Relaxed structures from a DFT study of these cases:
- hydridodimethylaluminium adsorbed on a full inhibitor layer of (dimethylamino)trimethylsilane (bound by SiMe3(NMe2) + H* → SiC3H9* + C2H7N; 0.7 per nm²) on methylated amorphous SiO2 (a model of SiOCH), with 2.8 Si-CH3 and 1.4 OH per nm²
- the reaction O-H* + AlHMe2 → O-AlMe2* + H2 (AlHMe2 = hydridodimethylaluminium) at a full inhibitor layer of (dimethylamino)trimethylsilane (bound by SiMe3(NMe2) + H* → SiC3H9* + C2H7N; 0.7 per nm²) on methylated amorphous SiO2 (a model of SiOCH), with 2.8 Si-CH3 and 1.4 OH per nm²
- the reaction O-[C3H9Si]* + AlHMe2 → O-AlHMe* + [C3H9Si]Me (AlHMe2 = hydridodimethylaluminium) at a full inhibitor layer of (dimethylamino)trimethylsilane (bound by SiMe3(NMe2) + H* → SiC3H9* + C2H7N; 0.7 per nm²) on methylated amorphous SiO2 (a model of SiOCH), with 2.8 Si-CH3 and 1.4 OH per nm²
- the reaction O-H* + AlHMe2 → O-AlHMe* + CH4 (AlHMe2 = hydridodimethylaluminium) at a full inhibitor layer of (dimethylamino)trimethylsilane (bound by SiMe3(NMe2) + H* → SiC3H9* + C2H7N; 0.7 per nm²) on methylated amorphous SiO2 (a model of SiOCH), with 2.8 Si-CH3 and 1.4 OH per nm²

They can include metastable forms and reference structures, such as a clean host or a free molecule. Learned potentials proposed many of the starting structures, and made any amorphous part.

A slab (AlC9H35O56Si30), relaxed in r2SCAN+rVV10 with the first 34 atoms held:
131
Lattice="12.0481 0 0 -0.1842 12.0409 0 0 0 27.5" pbc="T T F"
H 6.495 8.504 6
H 1.397 2.37 6.221
H 5.891 4.253 6.189
H 11.44 11.547 6.235
O 0.269 11.591 6.618
O 0.771 2.226 6.933
O 8.161 3.645 7.092
H 10.633 4.226 7.212
Si 6.606 3.958 7.436
Si 6.571 8.685 7.449
Si 0.771 0.764 7.654
O 7.192 10.182 7.743
H 2.94 4.14 7.884
Si 9.444 3.98 8.027
O 5.941 2.668 8.148
O 7.549 7.546 8.092
O 5.076 8.57 8.086
O 2.237 0.405 8.21
O 6.488 5.182 8.481
O 9.145 0.083 8.704
O 11.695 0.874 8.784
O 9.067 5.368 8.81
O 3.884 10.753 8.875
O 9.703 2.679 8.951
Si 7.654 6.183 8.968
Si 7.948 10.878 9
Si 3.326 0.06 9.347
Si 10.2 1.178 9.301
Si 4.285 9.267 9.312
O 8.806 9.659 9.647
O 2.968 8.441 9.835
O 6.863 11.426 10.101
O 5.329 9.28 10.562
O 2.308 11.819 10.685
Si 3.012 4.299 9.331
O 3.014 5.894 9.469
O 4.473 1.162 9.663
Si 5.364 2.515 9.667
O 4.38 3.743 9.99
O 1.798 3.603 10.152
O 7.323 6.459 10.521
Si 2.848 7.024 10.581
O 6.54 2.63 10.795
O 10.324 1.088 10.907
Si 9.215 9.491 11.211
O 1.407 6.793 11.291
O 11.728 3.26 11.549
O 10.685 10.059 11.481
O 4.136 7.034 11.583
Si 1.3 3.322 11.671
O 9.039 7.976 11.717
Si 7.088 11.46 11.712
Si 10.466 2.335 11.935
O 9.036 3.15 11.869
Si 4.988 8.389 11.913
Si 7.569 2.419 12.032
Si 7.703 7.088 11.954
Si 2.022 0.303 12.137
O 7.901 0.846 12.075
O 8.18 10.354 12.092
O 1.974 1.934 12.211
O 0.349 11.819 12.389
O 6.427 7.955 12.509
O 1.695 4.582 12.644
O 5.855 11.218 12.737
Si 1.163 6.128 12.761
Si 11.416 10.62 12.811
O 4.018 9.239 12.89
O 8.038 5.972 13.046
O 2.807 11.639 13.24
O 0.209 9.345 13.333
O 10.757 1.831 13.428
O 11.711 6.12 13.38
O 7.044 2.787 13.518
O 1.933 7.198 13.733
H 9.204 3.877 13.799
Si 3.355 10.279 13.927
O 10.367 11.269 13.878
Si 1.118 8.482 14.362
Si 6.014 11.235 14.391
Si 10.289 0.726 14.517
Si 8.503 5.781 14.601
H 7.118 9.107 14.572
O 9.124 4.268 14.678
H 8.313 10.386 14.694
O 6.194 0.726 14.848
O 8.733 1.047 14.817
O 2.25 9.536 14.844
Si 7.33 1.887 14.889
Si 11.321 6.457 14.968
O 9.732 6.791 14.985
C 7.311 10.094 14.995
O 4.545 10.688 14.98
H 6.205 5.564 15.416
O 0.089 7.826 15.42
C 7.096 6.106 15.734
H 6.862 7.172 15.728
O 11.154 0.884 15.845
H 11.431 4.135 15.769
H 0.893 5.014 16.076
C 11.851 5.092 16.077
H 7.255 10.035 16.083
H 2.428 0.425 16.23
H 6.203 3.42 16.416
C 7.083 2.778 16.469
H 3.828 1.383 16.694
H 7.941 3.375 16.767
H 7.325 5.827 16.763
C 3.252 0.487 16.949
H 11.315 10.047 16.994
Al 4.243 10.952 16.996
H 11.54 5.293 17.105
H 4.091 8.378 17.058
H 0.833 10.862 17.071
H 6.887 2.017 17.228
H 5.778 11.276 17.345
Si 11.2 0.413 17.443
C -0.16 10.816 17.52
H 8.671 11.599 17.47
H 2.546 9.055 17.559
C 3.628 9.195 17.624
H 2.798 0.664 17.928
H 0.981 2.013 17.879
C 9.457 0.239 18.076
H 8.944 1.202 18.1
C 0.027 1.775 18.352
H 11.463 2.681 18.355
H -0.036 10.481 18.554
H 3.911 9.041 18.67
H 9.279 11.887 19.096
H 0.224 1.501 19.391

A slab (AlC9H35O56Si30), relaxed in r2SCAN+rVV10 with the first 34 atoms held:
131
Lattice="12.0481 0 0 -0.1842 12.0409 0 0 0 27.5" pbc="T T F"
H 6.495 8.504 6
H 1.397 2.37 6.221
H 5.891 4.253 6.189
H 11.44 11.547 6.235
O 0.269 11.591 6.618
O 0.771 2.226 6.933
O 8.161 3.645 7.092
H 10.633 4.226 7.212
Si 6.606 3.958 7.436
Si 6.571 8.685 7.449
Si 0.771 0.764 7.654
O 7.192 10.182 7.743
H 2.94 4.14 7.884
Si 9.444 3.98 8.027
O 5.941 2.668 8.148
O 7.549 7.546 8.092
O 5.076 8.57 8.086
O 2.237 0.405 8.21
O 6.488 5.182 8.481
O 9.145 0.083 8.704
O 11.695 0.874 8.784
O 9.067 5.368 8.81
O 3.884 10.753 8.875
O 9.703 2.679 8.951
Si 7.654 6.183 8.968
Si 7.948 10.878 9
Si 3.326 0.06 9.347
Si 10.2 1.178 9.301
Si 4.285 9.267 9.312
O 8.806 9.659 9.647
O 2.968 8.441 9.835
O 6.863 11.426 10.101
O 5.329 9.28 10.562
O 2.308 11.819 10.685
Si 3.015 4.299 9.33
O 3.02 5.894 9.468
O 4.474 1.161 9.663
Si 5.366 2.514 9.668
O 4.382 3.743 9.99
O 1.799 3.601 10.145
O 7.32 6.461 10.52
Si 2.849 7.023 10.579
O 6.537 2.624 10.803
O 10.328 1.089 10.905
Si 9.211 9.49 11.211
O 1.405 6.787 11.283
O 11.726 3.267 11.539
O 10.679 10.064 11.481
O 4.135 7.035 11.584
Si 1.298 3.321 11.663
O 9.039 7.974 11.715
Si 7.088 11.462 11.714
Si 10.465 2.339 11.927
O 9.034 3.153 11.864
Si 4.987 8.39 11.913
Si 7.573 2.413 12.035
Si 7.7 7.089 11.953
Si 2.024 0.302 12.137
O 7.917 0.843 12.069
O 8.168 10.345 12.092
O 1.966 1.932 12.206
O 0.358 11.803 12.396
O 6.426 7.958 12.51
O 1.701 4.577 12.636
Si 1.166 6.122 12.754
Si 11.416 10.61 12.813
O 5.857 11.248 12.752
O 4.021 9.25 12.883
O 8.034 5.972 13.043
O 2.82 11.652 13.241
O 0.193 9.323 13.33
O 10.757 1.832 13.416
O 11.716 6.108 13.376
O 7.055 2.766 13.529
O 1.94 7.193 13.719
H 9.216 3.89 13.766
Si 3.356 10.286 13.923
O 10.37 11.266 13.879
Si 1.119 8.47 14.353
Si 6.007 11.246 14.406
Si 10.313 0.727 14.513
Si 8.511 5.78 14.593
H 8.298 10.37 14.645
O 9.146 4.272 14.65
H 7.077 9.105 14.653
O 8.757 1.036 14.836
O 2.242 9.536 14.822
O 6.214 0.726 14.908
Si 7.358 1.885 14.908
Si 11.326 6.445 14.964
O 9.739 6.793 14.977
C 7.308 10.11 15.011
O 4.543 10.683 14.989
H 6.213 5.562 15.42
O 0.104 7.805 15.418
H 11.446 4.115 15.746
C 7.11 6.097 15.734
H 6.877 7.164 15.735
O 11.22 0.905 15.809
H 0.885 5.016 16.104
C 11.842 5.075 16.075
H 4.395 7.921 16.095
H 7.318 10.101 16.101
C 7.157 2.806 16.477
H 6.244 3.403 16.465
H 8.003 3.451 16.698
H 7.339 5.817 16.763
H 10.889 10.049 16.807
H 0.564 10.472 16.877
C 4.075 8.375 17.041
Al 4.2 10.345 17.011
H 11.498 5.262 17.095
H 2.865 11.22 17.116
H 3.049 8.031 17.211
H 7.058 2.072 17.279
Si 11.405 0.397 17.384
C 11.639 10.629 17.351
H 6.189 12.011 17.441
H 1.658 1.243 17.567
H 8.965 0.158 17.794
H 4.697 7.932 17.826
C 5.754 11.138 17.933
H 0.489 2.487 18.049
C 0.724 1.422 18.104
H 6.565 10.433 18.136
H 9.536 1.767 18.248
C 9.79 0.704 18.261
H 11.705 10.219 18.362
H 5.402 11.49 18.91
H 0.895 1.167 19.153
H 9.841 0.388 19.305

A slab (C7H28O56Si30), relaxed in r2SCAN+rVV10 with the first 34 atoms held:
121
Lattice="12.0481 0 0 -0.1842 12.0409 0 0 0 27.5" pbc="T T F"
H 6.495 8.504 6
H 1.397 2.37 6.221
H 5.891 4.253 6.189
H 11.44 11.547 6.235
O 0.269 11.591 6.618
O 0.771 2.226 6.933
O 8.161 3.645 7.092
H 10.633 4.226 7.212
Si 6.606 3.958 7.436
Si 6.571 8.685 7.449
Si 0.771 0.764 7.654
O 7.192 10.182 7.743
H 2.94 4.14 7.884
Si 9.444 3.98 8.027
O 5.941 2.668 8.148
O 7.549 7.546 8.092
O 5.076 8.57 8.086
O 2.237 0.405 8.21
O 6.488 5.182 8.481
O 9.145 0.083 8.704
O 11.695 0.874 8.784
O 9.067 5.368 8.81
O 3.884 10.753 8.875
O 9.703 2.679 8.951
Si 7.654 6.183 8.968
Si 7.948 10.878 9
Si 3.326 0.06 9.347
Si 10.2 1.178 9.301
Si 4.285 9.267 9.312
O 8.806 9.659 9.647
O 2.968 8.441 9.835
O 6.863 11.426 10.101
O 5.329 9.28 10.562
O 2.308 11.819 10.685
Si 3.017 4.298 9.33
O 3.014 5.893 9.466
O 4.472 1.164 9.662
Si 5.366 2.514 9.668
O 4.385 3.745 9.99
O 1.805 3.597 10.149
O 7.306 6.461 10.517
Si 2.848 7.023 10.578
O 6.537 2.623 10.806
O 10.325 1.09 10.904
Si 9.2 9.482 11.214
O 1.404 6.79 11.283
O 11.726 3.267 11.534
O 10.676 10.032 11.487
O 4.133 7.031 11.582
Si 1.298 3.315 11.664
O 9.019 7.968 11.719
Si 7.092 11.468 11.715
Si 10.466 2.341 11.923
O 9.037 3.159 11.868
Si 4.968 8.399 11.916
Si 7.578 2.411 12.034
Si 7.676 7.09 11.952
Si 2.003 0.293 12.133
O 7.936 0.846 12.064
O 8.17 10.348 12.098
O 1.962 1.928 12.213
O 0.314 11.829 12.339
O 6.408 7.961 12.516
O 1.687 4.575 12.64
Si 1.155 6.121 12.747
O 5.86 11.271 12.742
Si 11.423 10.613 12.796
O 3.978 9.248 12.866
O 8.007 5.966 13.037
O 0.248 9.358 13.317
O 2.736 11.615 13.26
O 10.763 1.834 13.414
O 11.696 6.12 13.354
O 7.064 2.759 13.532
O 1.925 7.175 13.733
H 9.203 3.883 13.765
O 10.388 11.258 13.884
Si 3.353 10.278 13.954
Si 1.129 8.475 14.353
Si 5.961 11.248 14.407
Si 10.323 0.722 14.502
O 9.141 4.274 14.647
Si 8.496 5.777 14.581
H 7.098 9.127 14.641
O 8.774 1.031 14.842
H 8.278 10.422 14.773
O 6.224 0.726 14.932
Si 7.37 1.871 14.906
Si 11.306 6.463 14.937
O 2.265 9.494 14.878
O 4.528 10.712 14.948
O 9.717 6.798 14.965
C 7.268 10.127 15.044
H 6.209 5.532 15.42
O 0.071 7.829 15.394
H 11.429 4.138 15.735
C 7.095 6.088 15.727
H 6.848 7.151 15.707
O 11.231 0.905 15.804
C 11.837 5.098 16.05
H 0.88 5.031 16.056
H 7.188 10.077 16.133
C 7.191 2.792 16.483
H 6.312 3.435 16.465
H 8.064 3.39 16.729
H 7.336 5.823 16.758
H 11.59 10.055 16.812
H 1.079 10.919 16.892
H 11.516 5.294 17.075
H 7.035 2.049 17.268
Si 11.415 0.397 17.37
C 0.097 10.821 17.36
H 8.936 11.526 17.535
H 1.295 1.888 17.768
C 9.72 0.189 18.118
H 9.183 1.14 18.147
C 0.328 1.723 18.249
H 11.834 2.671 18.24
H 0.25 10.449 18.376
H 9.596 11.847 19.139
H 0.513 1.451 19.29

A slab (C7H28O56Si30), relaxed in r2SCAN+rVV10 with the first 34 atoms held:
121
Lattice="12.0481 0 0 -0.1842 12.0409 0 0 0 27.5" pbc="T T F"
H 6.495 8.504 6
H 1.397 2.37 6.221
H 5.891 4.253 6.189
H 11.44 11.547 6.235
O 0.269 11.591 6.618
O 0.771 2.226 6.933
O 8.161 3.645 7.092
H 10.633 4.226 7.212
Si 6.606 3.958 7.436
Si 6.571 8.685 7.449
Si 0.771 0.764 7.654
O 7.192 10.182 7.743
H 2.94 4.14 7.884
Si 9.444 3.98 8.027
O 5.941 2.668 8.148
O 7.549 7.546 8.092
O 5.076 8.57 8.086
O 2.237 0.405 8.21
O 6.488 5.182 8.481
O 9.145 0.083 8.704
O 11.695 0.874 8.784
O 9.067 5.368 8.81
O 3.884 10.753 8.875
O 9.703 2.679 8.951
Si 7.654 6.183 8.968
Si 7.948 10.878 9
Si 3.326 0.06 9.347
Si 10.2 1.178 9.301
Si 4.285 9.267 9.312
O 8.806 9.659 9.647
O 2.968 8.441 9.835
O 6.863 11.426 10.101
O 5.329 9.28 10.562
O 2.308 11.819 10.685
Si 3.015 4.298 9.331
O 3.012 5.893 9.469
O 4.473 1.164 9.663
Si 5.368 2.515 9.67
O 4.384 3.745 9.99
O 1.803 3.602 10.155
O 7.303 6.466 10.515
Si 2.849 7.024 10.581
O 6.539 2.632 10.809
O 10.325 1.085 10.904
Si 9.2 9.482 11.213
O 1.409 6.791 11.292
O 11.73 3.254 11.548
O 10.679 10.03 11.477
O 4.135 7.033 11.584
Si 1.3 3.315 11.67
O 9.018 7.968 11.721
Si 7.091 11.469 11.715
Si 10.471 2.324 11.936
O 9.047 3.152 11.879
Si 4.969 8.401 11.917
Si 7.581 2.414 12.037
Si 7.672 7.092 11.951
Si 2.004 0.296 12.13
O 7.933 0.849 12.056
O 8.174 10.352 12.098
O 1.974 1.93 12.216
O 0.312 11.841 12.33
O 6.408 7.966 12.518
O 1.682 4.573 12.652
O 5.861 11.274 12.745
Si 1.155 6.121 12.755
Si 11.436 10.609 12.78
O 3.978 9.249 12.867
O 7.993 5.959 13.03
O 0.291 9.362 13.268
O 2.733 11.614 13.258
O 10.77 1.807 13.424
O 11.693 6.132 13.355
O 7.073 2.759 13.539
H 9.225 3.894 13.737
O 1.928 7.168 13.746
O 10.41 11.232 13.886
Si 3.355 10.28 13.954
Si 1.134 8.482 14.338
Si 5.959 11.255 14.411
Si 10.321 0.689 14.511
O 9.182 4.287 14.619
Si 8.497 5.772 14.569
H 7.029 9.115 14.72
H 8.264 10.367 14.704
O 8.764 0.988 14.807
O 6.214 0.736 14.935
Si 7.382 1.858 14.904
Si 11.287 6.503 14.928
O 9.695 6.824 14.943
O 2.266 9.498 14.879
O 4.524 10.722 14.95
C 7.261 10.13 15.048
H 2.227 1.065 15.262
H 6.233 5.442 15.434
O 0.047 7.876 15.37
H 1.514 2.661 15.499
C 7.099 6.036 15.729
H 6.808 7.088 15.709
H 11.41 4.2 15.774
O 11.152 0.853 15.855
C 1.809 1.742 16.01
H 0.854 5.109 16.111
C 11.811 5.167 16.077
H 7.245 10.148 16.14
C 7.274 2.758 16.499
H 6.365 3.356 16.563
H 2.617 1.99 16.705
H 8.135 3.392 16.688
H 0.921 10.654 16.691
H 7.361 5.784 16.757
Si 0.372 0.97 16.906
H 11.465 5.387 17.09
H 7.221 1.996 17.28
C 0.605 11.304 17.508
H 11.568 3.03 17.99
H 11.795 10.838 17.997
H 1.425 11.335 18.232
C 11.846 2.03 18.324
H 10.976 1.583 18.81
H 0.582 2.135 19.079

A slab (AlC9H35O56Si30), relaxed in r2SCAN+rVV10 with the first 34 atoms held:
131
Lattice="12.0481 0 0 -0.1842 12.0409 0 0 0 27.5" pbc="T T F"
H 6.495 8.504 6
H 1.397 2.37 6.221
H 5.891 4.253 6.189
H 11.44 11.547 6.235
O 0.269 11.591 6.618
O 0.771 2.226 6.933
O 8.161 3.645 7.092
H 10.633 4.226 7.212
Si 6.606 3.958 7.436
Si 6.571 8.685 7.449
Si 0.771 0.764 7.654
O 7.192 10.182 7.743
H 2.94 4.14 7.884
Si 9.444 3.98 8.027
O 5.941 2.668 8.148
O 7.549 7.546 8.092
O 5.076 8.57 8.086
O 2.237 0.405 8.21
O 6.488 5.182 8.481
O 9.145 0.083 8.704
O 11.695 0.874 8.784
O 9.067 5.368 8.81
O 3.884 10.753 8.875
O 9.703 2.679 8.951
Si 7.654 6.183 8.968
Si 7.948 10.878 9
Si 3.326 0.06 9.347
Si 10.2 1.178 9.301
Si 4.285 9.267 9.312
O 8.806 9.659 9.647
O 2.968 8.441 9.835
O 6.863 11.426 10.101
O 5.329 9.28 10.562
O 2.308 11.819 10.685
Si 3.018 4.303 9.324
O 3.034 5.899 9.433
O 4.466 1.165 9.657
Si 5.357 2.514 9.661
O 4.38 3.746 9.987
O 1.804 3.624 10.156
O 7.327 6.433 10.527
Si 2.854 7.015 10.554
O 6.522 2.611 10.789
O 10.319 1.102 10.911
O 1.394 6.776 11.224
Si 9.18 9.487 11.228
O 11.719 3.273 11.512
O 4.132 7.017 11.566
O 10.633 10.081 11.553
O 9.007 3.185 11.749
Si 1.284 3.327 11.662
O 9.012 7.967 11.733
Si 7.079 11.485 11.711
Si 10.425 2.391 11.903
Si 4.979 8.379 11.907
Si 7.576 2.451 12.008
Si 7.692 7.046 11.969
Si 1.996 0.298 12.126
O 7.895 0.868 12.114
O 8.144 10.355 12.101
O 1.964 1.939 12.209
O 0.298 11.874 12.374
O 6.414 7.926 12.506
O 1.639 4.596 12.649
Si 1.114 6.15 12.695
O 5.824 11.238 12.696
O 3.987 9.211 12.871
Si 11.352 10.708 12.859
O 8.02 5.917 13.071
O 2.738 11.585 13.226
H 4.525 4.957 13.308
O 11.64 6.186 13.266
O 10.683 1.948 13.426
O 0.151 9.454 13.434
O 7.051 2.869 13.484
H 5.035 4.436 13.456
O 1.871 7.227 13.664
Si 3.361 10.258 13.938
O 10.329 11.417 13.932
Si 1.094 8.505 14.351
Si 5.955 11.254 14.355
Si 10.242 0.886 14.558
H 7.302 9.239 14.57
Si 8.328 5.996 14.681
O 6.192 0.751 14.793
Si 11.222 6.522 14.834
H 8.306 10.647 14.816
H 1.913 0.985 14.859
Si 7.236 1.986 14.862
O 9.664 6.951 14.857
O 2.266 9.487 14.867
O 4.54 10.7 14.93
O 8.712 1.266 14.962
H 6.376 7.501 14.996
C 7.324 10.23 15.019
O 8.752 4.58 15.35
O 0.071 7.79 15.389
H 11.303 4.115 15.496
C 6.829 6.668 15.528
H 6.077 5.874 15.558
H 0.752 4.967 15.839
O 11.13 1.086 15.878
C 1.927 1.175 15.93
C 11.71 5.058 15.87
H 11.79 10.305 16.035
H 2.03 2.255 16.066
H 5.438 2.88 16.101
H 7.199 10.124 16.099
H 2.826 0.7 16.333
C 6.51 2.859 16.325
H 6.801 3.883 16.536
H 7.034 6.982 16.552
Si 0.382 0.583 16.779
H 11.467 5.205 16.93
Al 9.134 4.439 17.043
C 0.053 10.78 16.965
H 6.631 2.247 17.219
H 0.987 10.316 17.287
H 9.317 1.861 17.457
H 9.312 6.995 17.583
H 11.334 10.543 17.708
C 9.293 2.785 18.029
C 9.123 6.066 18.124
H 0.396 2.445 18.431
C 0.351 1.355 18.472
H 8.158 6.178 18.63
H 8.438 2.748 18.715
H 10.181 2.819 18.662
H 9.869 5.987 18.922
H 1.24 1.013 19.011
H 11.525 1.065 19.056

A slab (AlC9H33O56Si30), relaxed in r2SCAN+rVV10 with the first 34 atoms held:
129
Lattice="12.0481 0 0 -0.1842 12.0409 0 0 0 27.5" pbc="T T F"
H 6.495 8.504 6
H 1.397 2.37 6.221
H 5.891 4.253 6.189
H 11.44 11.547 6.235
O 0.269 11.591 6.618
O 0.771 2.226 6.933
O 8.161 3.645 7.092
H 10.633 4.226 7.212
Si 6.606 3.958 7.436
Si 6.571 8.685 7.449
Si 0.771 0.764 7.654
O 7.192 10.182 7.743
H 2.94 4.14 7.884
Si 9.444 3.98 8.027
O 5.941 2.668 8.148
O 7.549 7.546 8.092
O 5.076 8.57 8.086
O 2.237 0.405 8.21
O 6.488 5.182 8.481
O 9.145 0.083 8.704
O 11.695 0.874 8.784
O 9.067 5.368 8.81
O 3.884 10.753 8.875
O 9.703 2.679 8.951
Si 7.654 6.183 8.968
Si 7.948 10.878 9
Si 3.326 0.06 9.347
Si 10.2 1.178 9.301
Si 4.285 9.267 9.312
O 8.806 9.659 9.647
O 2.968 8.441 9.835
O 6.863 11.426 10.101
O 5.329 9.28 10.562
O 2.308 11.819 10.685
Si 3.017 4.304 9.324
O 3.035 5.9 9.434
O 4.465 1.164 9.656
Si 5.356 2.514 9.66
O 4.378 3.746 9.988
O 1.801 3.627 10.155
O 7.328 6.436 10.526
Si 2.856 7.015 10.556
O 6.522 2.613 10.786
O 10.318 1.105 10.911
O 1.396 6.775 11.227
Si 9.181 9.49 11.228
O 11.716 3.277 11.51
O 4.136 7.015 11.566
O 10.634 10.087 11.552
Si 1.282 3.329 11.661
O 9.015 7.97 11.732
Si 7.079 11.488 11.711
O 9.003 3.188 11.752
Si 10.423 2.395 11.902
Si 4.981 8.379 11.907
Si 7.571 2.453 12.009
Si 7.696 7.048 11.967
Si 1.996 0.299 12.126
O 7.894 0.871 12.113
O 8.145 10.358 12.101
O 1.963 1.94 12.205
O 0.298 11.877 12.375
O 6.417 7.927 12.506
O 1.639 4.595 12.651
Si 1.114 6.149 12.699
O 5.825 11.24 12.698
O 3.988 9.213 12.869
Si 11.351 10.713 12.859
O 8.028 5.916 13.064
O 2.739 11.588 13.228
O 11.64 6.184 13.27
O 10.685 1.954 13.424
O 0.148 9.457 13.434
O 7.037 2.871 13.482
O 1.868 7.23 13.666
Si 3.36 10.259 13.936
O 10.328 11.423 13.932
Si 1.09 8.508 14.351
Si 5.955 11.252 14.356
H 7.335 9.253 14.525
Si 10.238 0.893 14.556
Si 8.329 5.99 14.675
O 6.192 0.749 14.801
H 1.829 1.162 14.79
Si 11.22 6.524 14.838
Si 7.229 1.99 14.861
O 9.659 6.949 14.859
O 2.265 9.489 14.864
O 4.539 10.698 14.929
H 8.302 10.668 14.856
O 8.708 1.274 14.955
H 6.412 7.535 15.019
C 7.324 10.224 15.016
O 8.754 4.576 15.347
H 6.037 5.877 15.427
O 0.065 7.796 15.389
H 11.31 4.12 15.505
C 6.811 6.646 15.501
O 11.123 1.094 15.878
C 1.918 1.237 15.872
H 0.75 4.984 15.863
C 11.707 5.066 15.88
H 11.814 10.33 16.025
H 2.066 2.295 16.106
H 7.174 10.071 16.087
H 2.824 0.701 16.165
H 5.44 2.811 16.17
C 6.52 2.863 16.333
H 6.761 3.911 16.48
H 6.97 6.87 16.556
Si 0.401 0.614 16.752
H 11.451 5.211 16.937
C 0.102 10.809 16.944
Al 9.112 4.44 17.045
H 6.726 2.299 17.242
H 1.051 10.356 17.235
H 9.335 1.865 17.47
H 9.252 6.998 17.582
H 11.41 10.565 17.711
C 9.316 2.794 18.036
C 9.07 6.068 18.123
C 0.393 1.385 18.446
H 0.418 2.476 18.405
H 10.225 2.843 18.638
H 8.101 6.169 18.624
H 8.486 2.751 18.751
H 9.812 5.998 18.926
H 1.301 1.059 18.963
H 11.588 1.079 19.051

A slab (C7H28O56Si30), relaxed in r2SCAN+rVV10 with the first 34 atoms held:
121
Lattice="12.0481 0 0 -0.1842 12.0409 0 0 0 27.5" pbc="T T F"
H 6.495 8.504 6
H 1.397 2.37 6.221
H 5.891 4.253 6.189
H 11.44 11.547 6.235
O 0.269 11.591 6.618
O 0.771 2.226 6.933
O 8.161 3.645 7.092
H 10.633 4.226 7.212
Si 6.606 3.958 7.436
Si 6.571 8.685 7.449
Si 0.771 0.764 7.654
O 7.192 10.182 7.743
H 2.94 4.14 7.884
Si 9.444 3.98 8.027
O 5.941 2.668 8.148
O 7.549 7.546 8.092
O 5.076 8.57 8.086
O 2.237 0.405 8.21
O 6.488 5.182 8.481
O 9.145 0.083 8.704
O 11.695 0.874 8.784
O 9.067 5.368 8.81
O 3.884 10.753 8.875
O 9.703 2.679 8.951
Si 7.654 6.183 8.968
Si 7.948 10.878 9
Si 3.326 0.06 9.347
Si 10.2 1.178 9.301
Si 4.285 9.267 9.312
O 8.806 9.659 9.647
O 2.968 8.441 9.835
O 6.863 11.426 10.101
O 5.329 9.28 10.562
O 2.308 11.819 10.685
Si 3.014 4.297 9.331
O 3.01 5.892 9.466
O 4.473 1.164 9.663
Si 5.367 2.516 9.669
O 4.383 3.745 9.99
O 1.802 3.598 10.155
O 7.307 6.465 10.516
Si 2.851 7.022 10.579
O 6.539 2.635 10.805
O 10.325 1.085 10.904
Si 9.201 9.485 11.214
O 1.41 6.79 11.289
O 10.677 10.036 11.485
O 11.73 3.252 11.551
O 4.138 7.03 11.58
Si 1.301 3.312 11.671
O 9.02 7.97 11.721
Si 7.09 11.469 11.715
Si 10.47 2.324 11.937
O 9.045 3.152 11.881
Si 4.971 8.398 11.916
Si 7.578 2.415 12.035
Si 7.676 7.093 11.951
Si 2.007 0.293 12.132
O 7.929 0.85 12.054
O 8.173 10.353 12.098
O 1.974 1.927 12.219
O 0.316 11.836 12.34
O 6.411 7.966 12.517
O 1.686 4.572 12.649
O 5.86 11.272 12.744
Si 1.158 6.12 12.752
Si 11.434 10.609 12.791
O 3.979 9.242 12.869
O 8 5.962 13.033
O 0.278 9.355 13.283
O 2.74 11.608 13.254
O 10.767 1.807 13.426
O 11.696 6.129 13.353
O 7.064 2.763 13.533
H 9.214 3.889 13.736
O 1.931 7.167 13.743
O 10.414 11.237 13.9
Si 3.357 10.273 13.955
Si 1.135 8.476 14.343
Si 5.957 11.256 14.411
Si 10.309 0.696 14.515
O 9.176 4.28 14.619
Si 8.501 5.77 14.572
H 7.029 9.121 14.736
H 8.265 10.371 14.697
O 8.748 0.988 14.793
O 6.2 0.739 14.93
Si 7.368 1.861 14.898
Si 11.296 6.486 14.93
O 2.264 9.496 14.881
O 9.706 6.812 14.951
O 4.526 10.714 14.951
C 7.265 10.139 15.051
H 2.192 0.81 15.312
H 6.223 5.479 15.419
O 0.057 7.857 15.378
H 1.649 2.462 15.609
H 11.439 4.169 15.735
C 7.104 6.041 15.732
H 6.842 7.101 15.739
O 11.115 0.884 15.871
C 1.842 1.497 16.085
H 0.868 5.09 16.101
C 11.825 5.135 16.06
H 7.257 10.169 16.143
C 7.263 2.759 16.494
H 6.359 3.364 16.557
H 8.129 3.386 16.684
H 0.521 10.462 16.687
H 2.666 1.631 16.791
H 7.355 5.757 16.754
Si 0.323 0.854 16.943
H 11.467 5.329 17.074
H 7.204 1.996 17.274
C 0.359 11.143 17.523
H 11.695 2.972 18.032
H 11.526 10.798 18.069
H 1.222 11.053 18.187
C 11.89 1.952 18.367
H 10.989 1.581 18.86
H 0.638 1.992 19.115
